{"compound": "Rb2LiOCl", "space_group": "P4/mmm, #123", "method": "PBEsol", "volume [Å³/atom]": 23.5}